Calculations on thermal atomic layer deposition of Mo on Mo(110) from Mo(C$_6$H$_6$)$_2$ and N$_2$O, with Mo(C$_6$H$_6$)$_2$ dosed first (doses: 10 Pa for 2 s then 100 Pa for 10 s, with 5 s purges) with a mean-field microkinetic model on optB88-vdW//rev-vdW-DF2 (worse than guessing on published processes) (remark: this model missed its lab check; the model has no sink for the precursor's carbon, so any that stays limits growth; saturation is unsure, as dense layers rebuild the surface; unlimited, CVD-like growth from an endless supply of gas, with solid C favoured; the precursor alone deposits more if its residues can form a compound) yield a net Mo growth per cycle (400 °C) of 300 atoms/nm².